Calculated properties

N trapped at a vacancy in V (space group Im-3m) (N next to 5 V, including the vacancy's formation, N taken from NH3 with release of H2) was studied in r2SCAN meta-GGA (remark: not checked against measurements; run without spin, though r2SCAN would give the crystal moments; a site further from the vacancy may bind it more), where its solution energy without ZPE correction equals 0.47 eV and its ZPE-corrected solution energy equals 0.05 eV. Within a collision-limit estimate on CCSD(T)//PBE0-D3(BJ), the gas-phase reaction [InMe2(OiPr)]2 → 2 InMe2(OiPr) (remark: not checked against measurements) is found to have a log10 of an upper bound on the high-pressure rate constant in s⁻¹ at 200 °C of -3.1, a log10 of an upper bound on the high-pressure rate constant in s⁻¹ at 300 °C of 1.1 and a log10 of an upper bound on the high-pressure rate constant in s⁻¹ at 400 °C of 4.0. Within PBE0-D3(BJ) on r²SCAN+rVV10 geometries, one H2 molecule in organosilicate glass (SiCOH) with one methyl group to three Si (modelled as Si30C10O55H30) (remark: not checked against measurements; the glass is a bond-switching model; in some cells the gas only turns or shifts at the saddle, or the top is approximate, as no saddle converged) is found to have a gas permeation barrier, taken as the maximum insertion energy along the easiest path through the glass with respect to the free gas (median of 5 supercells) of 0.15 eV and a diffusion energy barrier ΔE_diff (top of the easiest pathway through the glass, with the lowest-energy site as zero), median value for 5 cells of 0.29 eV. Within r²SCAN-D4/SMD//B3LYP-D4, the NH₃-aided reaction of Si(NHSiH₃)₂(OH)-NHSiH₃ (SiN cluster model) with liquid water to break the Si-N bond (associative attack at 1 molar etchant, with 3 more water molecules included explicitly) (remark: this method missed its lab check; ωB97M-V's Si-N barriers are far below those from measured etch rates) is found to have a maximum Gibbs energy rise from the reactants or any minimum to a later transition state at 25 °C of 56.3 kJ/mol and a log10 of the Eyring rate constant per bond (s⁻¹) at 25 °C and 1 M etchant of 2.9. Within ωB97M-V//PBE0-D3(BJ), the gas-phase reaction Hf(CH2tBu)Cl3 → HfCl3 + CH2tBu (remark: not checked against measurements) is found to have a bond-breaking enthalpy at 298 K of 312.5 kJ/mol, a reaction free energy at 298 K and 1 bar of 257 kJ/mol, a reaction free energy at 500 K and 1 bar of 217 kJ/mol and a reaction free energy at 700 K and 1 bar of 177 kJ/mol. Within PBEsol on r²SCAN geometries, an extra Cu atom in amorphous MgAl2O4 (Fermi level at mid-gap) (remark: not checked against measurements; a learned potential made the glass) is found to have an energetically favored charge state of 1 e. interstitial H in amorphous Ga-Zn oxide (Ga:Zn = 1:2) (mean over sites) was studied in r2SCAN meta-GGA (remark: a learned potential made the glass; not checked against measurements; the RPA puts such levels lower in energy), where its E_c − E(+1/-1) (q = -1: hydride only) equals -0.65 eV. Within HSE06 on r²SCAN geometries, an O atom (bonded to 2 In and 1 Ga; 2.53 Å from the defect) at interstitial H (charge -1; as a hydroxyl; nearest metals In at 2.6 Å, In at 2.6 Å, In at 3.2 Å, Ga at 3.2 Å and In at 3.3 Å) in a-InGaO (In:Ga = 3:1) (remark: such values missed their lab check; a learned potential made the glass; it may ionize in a larger cell; metals trap two of the electrons, and in HSE06 such forms are almost never as stable as charge +1; the sign means little, as η is near 1) is found to have a ¹⁷O quadrupolar coupling constant C_Q of 4.50 MHz. An O atom (in ClMoO2; bonded to Mo, and to Ga of the surface) of the adsorbed product of the step MoO2Cl2 → MoO2Cl* + Cl* on bare β-Ga2O3(010) (coverage 0.73 per nm²) was studied in PBEsol ΔSCF on r²SCAN+rVV10 geometries (remark: its lab check passed, but had no case like this; the surface is metastable, as it has a lower form; the product may have lower forms), where its binding energy E_b of the oxygen 1s level with respect to the vacuum level of the surface without adsorbates (calibrated to one measured line) equals 536.99 eV and its O 1s core-level shift with respect to the substrate line equals 0.56 eV. Ge on N's site in beta-Si3N4 (space group P63/m) (charge +3, on the N site with 3 Si at 1.73 to 1.74 Å, atom: N with 4 Si at 1.85 to 1.87 Å, 4.5 Å from the defect) was studied in r²SCAN ΔSCF (remark: such values missed their lab check), where its N 1s binding energy shift with respect to the corresponding site in the pristine bulk equals 2.92 eV, its N 1s core-level binding energy shift relative to the average over N sites in the perfect crystal equals 3.02 eV, its initial-state term of ΔE_B(N 1s) (defective minus perfect crystal, same site) equals 3.13 eV and its final-state contribution to the N 1s core-level shift relative to the same site in the perfect crystal equals -0.21 eV. the gas-phase ion-pair dissociation e⁻ + SnOI₂ → SnI₂⁺ (rearranged) + O⁻ + e⁻ was studied in ωB97M-V//ωB97X-D3(BJ) (remark: not checked against measurements), where its thermochemical threshold at 0 K equals 9.73 eV. A Zn atom (bonded to 3 O; 2.93 Å from the defect) at an O vacancy holding two H (charge +2; as one H on metal and a hydroxyl; the missing O was bonded to 2 In and 1 Ga; nearest metals Ga at 1.8 Å, In at 2.4 Å, Zn at 2.9 Å, In at 3.0 Å and In at 3.7 Å) in non-crystalline InGaZnO₄ formed by cooling at 270 kelvin per picosecond was studied in HSE06 on r²SCAN geometries (remark: such values missed their lab check; a learned potential made the glass), where its ⁶⁷Zn NMR quadrupolar coupling parameter C_Q equals 53.1 MHz. The reaction O-[C3H9Si]* + HfCp(NMe2)3 → O-Hf(C5H5)(NMe2)2* + [C3H9Si]NMe2 (HfCp(NMe2)3 = (cyclopentadienyl)tris(dimethylamido)hafnium) at a full inhibitor layer of (dimethylamino)trimethylsilane (bound by SiMe3(NMe2) + H* → SiC3H9* + C2H7N; 2.5 per nm²), less one molecule per cell, on a-HfO₂ with a surface OH coverage of 6.7 per nm² (surface cell area 1.19 nm²) was studied in HSE06-D3(BJ)//r²SCAN+rVV10 (remark: not checked against measurements; one patch of a glass that a learned potential made; other bonds change too), where its ΔE_rxn (separated reactants → adsorbed products) equals -0.99 eV and its reaction energy from the separated reactants to the separated products equals -0.49 eV. gaseous BH2Me (name: methylborane) was studied in ωB97M-V//ωB97X-D3(BJ), where its first vertical ionization energy equals 11.89 eV and its adiabatic ionization energy (AIE) equals 10.82 eV. Within r²SCAN-D4//ωB97X-D3(BJ), the gas-phase dissociative ionization e⁻ + ZrCl4(NCMe) → ZrCl4 + MeCN⁺ + 2 e⁻ (NCMe: acetonitrile) (remark: not checked against measurements) is found to have a thermochemical threshold at 0 K of 12.38 eV. the reaction MoO2I2* + H* → MoO2I* + HI* on Mo(321) was studied in harmonic transition-state theory on rev-vdW-DF2 (remark: this method missed its lab check on barriers; only an estimate, as no saddle converged), where its log10 of the forward reaction rate per site in s⁻¹ at unit coverages and 200 °C equals -10.9, its log10 of the forward reaction rate per site in s⁻¹ at unit coverages and 300 °C equals -6.6 and its log10 of the forward reaction rate per site in s⁻¹ at unit coverages and 400 °C equals -3.5.